Computed values

Rb2LaPrO4 (P2/m) was studied in DFT (r2SCAN), where its hole mass (at 3° from a) equals 1.1 m_e, its hole mass (along b) equals 1.8 m_e and its hole mass (at 3° from the normal to the ab plane) equals 3.7 m_e.
Within DFT (r2SCAN), Tb2Ti2O5S2 (I4/mmm) is found to have a hole mass (in the ab plane) of 0.51 m_e.
BaAgBiTe3 (P21/m) was studied in r2SCAN+rVV10, where its hole mass (along b) equals 0.33 m_e, its hole mass (along a) equals 4.5 m_e and its hole mass (normal to the ab plane) equals 45 m_e.
KCrVBr6 (P-31c) was studied in r2SCAN+U+rVV10, where its hole mass (in the ab plane) equals 26 m_e.
C24H26Cd2N4O10 (P-1) was studied in r2SCAN+rVV10, where its hole mass (along [01−1]) equals 22 m_e.
Within r2SCAN+rVV10, LuSeAt (Pmmn) is found to have a hole mass (along a) of 0.22 m_e, a hole mass (along b) of 0.90 m_e and a hole mass (along c) of 0.98 m_e.
Rb2UAs2S6 (C2/m) was studied in r2SCAN+rVV10, where its hole mass (along b) equals 1.1 m_e, its hole mass (along c) equals 1.4 m_e and its hole mass (normal to the bc plane) equals 11 m_e.
Within r2SCAN+rVV10, Sc7CBr12 (R3) is found to have a hole mass (in the ab plane) of 7.7 m_e and a hole mass (along c) of 17 m_e.